Calculated properties

r2SCAN-L run on CaAu2In (space group Fm-3m) finished: ΔE_f = -0.6 eV per atom
r2SCAN+D4 run on Rb2TeS2F4 (space group C2/m) finished: average ε_∞ = 2.754, polarization-averaged long-wavelength refractive index = 1.660
LDA run on HfPdCuIn (space group F-43m), biaxially strained by +3% in the (110) plane finished: DOS within ~0.2 eV of E_F = 0.407 states/eV per atom, avg. Fermi velocity v_F = 4.948 10⁵ m/s
CHGNet 0.3.0 (machine-learned potential) run on FeCo2Sb (space group I4/mmm), under biaxial strain of -1.5% in the (001) plane, other dimensions fixed (remark: without LO-TO splitting) finished: top zone-centre optical mode = 195 cm^-1
M06-SX run on A-type yttrium oxide (space group P-3m1), ε_[1-100] = +2.25%, uniaxial finished: theoretical min. direct gap = 6.302 eV; vs lab value: unstrained Y2O3 (cubic, Ia-3): band gap 5.6 eV
PBEsol run on BaSiP2O8 (space group C2/m), uniaxial [010] strain of -3%, laterally clamped finished: E_strain = 10.81 meV atom⁻¹, axial stress under uniaxial loading (tensile positive) = -9.539 GPa
HISS run on vanadium monoboride (VB) (space group Pnma) finished: theoretical energy gap = 0.0 eV; vs lab value: VB (Cmcm): band gap 0 eV (metallic, no gap)
r²SCAN run on Ga2Al3As5 (space group Cm), uniaxial [100] strain of -2.4%, laterally clamped finished: softest optical mode frequency at q = 0 (negative if unstable) = 75.03 cm^-1
PBEsol run on In2Al2PSb3 (space group P-4m2) finished: stiffness matrix element C13 = 40.88 GPa, stiffness matrix element C33 = 78.16 GPa, stiffness matrix element C44 = 34.23 GPa, Hill-averaged Poisson ratio = 0.283, empirically predicted hardness H_V = 4.074 GPa, polycrystalline longitudinal sound velocity = 4.321 km s⁻¹
HSE06 run on iridium monoboride (IrB) (space group P-6m2) finished: theoretical energy gap = 0.0 eV
AM05 run on TiNb2Ga (space group P4/mmm) finished: theoretical energy gap = 0.0 eV
r²SCAN run on NaLi2BiBr6 (space group R-3), biaxially strained by +1.5% in the (0001) plane (remark: without LO-TO splitting) finished: top zone-centre optical mode = 241 cm^-1
PBEsol run on Ag3NbSe3Te (space group R3m) finished: ΔE_f = -0.3 eV per atom
MS0 run on NaAgS (space group P-6m2) finished: mean atomic volume = 21 Å³ per atom
PBEsol run on Sr2GeSe3 (space group P-3m1) (remark: without LO-TO splitting) finished: top zone-centre optical mode = 185 cm^-1
PBEsol run on MgWRh2 (space group P4/mmm) finished: Debye characteristic temperature from elastic data = 400.0 K
rSCAN run on SnSi7 (space group P-4m2), biaxially strained by +1.2% in the (001) plane finished: mean atomic volume = 22 Å³ per atom
PBEsol run on CsAuH3 (space group I4/mmm) finished: harmonic average of the effective mass of holes over crystal directions = 0.495 m₀, modulus of rigidity (Hill average) = 7.99 GPa, Young's modulus (Voigt–Reuss–Hill average) = 20.44 GPa, stiffness matrix element C11 = 28.50 GPa, stiffness matrix element C12 = 4.88 GPa, stiffness matrix element C13 = 11.98 GPa
PBEsol run on CdAsP (space group P3m1) finished: modulus of rigidity (Hill average) = 23.29 GPa, Young's modulus (Voigt–Reuss–Hill average) = 62.18 GPa, Hill-averaged Poisson ratio = 0.335, polycrystalline longitudinal sound velocity = 3.906 km s⁻¹, shear sound speed (polycrystalline) = 1.946 km s⁻¹, Debye characteristic temperature from elastic data = 240.9 K
r²SCAN run on Na2SbO3F (space group I4mm) finished: ε_s = 24
r²SCAN run on Ba2ZrTiN4 (space group P4mm) (remark: doubtful: two programs disagree under PBEsol) finished: average ε_∞ = 7.165, polarization-averaged long-wavelength refractive index = 2.677
PBEsol run on Ga4N3As (space group P3m1), +1.5% uniaxial strain along [1-100] (remark: without LO-TO splitting) finished: top zone-centre optical mode = 627 cm^-1
r²SCAN run on Cu6TaVTe8 (space group P-4m2) finished: theoretical energy gap = 0.8 eV
optB88-vdW run on CuIr3 (space group Cmmm), ε_[100] = +2.4%, uniaxial finished: DOS within ~0.2 eV of E_F = 1.620 states/eV per atom, avg. Fermi velocity v_F = 2.969 10⁵ m/s, E_strain = 7.208 meV atom⁻¹, axial stress under uniaxial loading (tensile positive) = 6.421 GPa
r2SCAN+rVV10 run on Li2ReBr6 (space group R-3) (remark: not the ground state) finished: ΔE_f = -1.2 eV per atom
MACE-MPA-0 (machine-learned potential) run on NaZnCl3 (space group R-3) finished: bulk modulus B_0 = 29 GPa
SOGGA11 run on Cd3HgSe2STe (space group Cm) finished: harmonic average of the effective mass of holes over crystal directions = 0.347 m₀, frequency of the highest optical mode at Γ in the computed cell = 223.0 cm^-1, mixing energy relative to Cd3HgSe3Te and Cd3HgS3Te in the Cm structure = 0.649 meV atom⁻¹
r²SCAN run on In4Al3P6Bi (space group Cm) (remark: doubtful) finished: harmonic average of the effective mass of holes over crystal directions = 0.230 m₀
PBEsol+D3 run on NaC2Se2 (space group C2/m) finished: mean atomic volume = 23 Å³ per atom
r2SCAN+rVV10 run on SnPb2O4 (space group P1), biaxially strained by +3% in the (001) plane finished: unit cell dimension a = 5.214 angstrom, unit-cell parameter b = 6.019 angstrom, c lattice constant = 8.160 angstrom, theoretical density = 7.799 g/cm3, nearest-neighbor distance averaged over all atoms = 2.113 angstrom, minimum distance from Pb to its nearest neighbors = 2.142 angstrom
LDA run on Ag3Au3Zn4 (space group C2/m) (remark: doubtful: it includes the strain energy of another functional's geometry) finished: ΔE_f = -0.2 eV per atom
HSEsol+SOC run on InAu2Sb (space group Pm), -0.75% uniaxial strain along [010] (remark: doubtful: it relaxed to a cell whose proportions differ from the given one's by over 8%) finished: mean atomic volume = 21 Å³ per atom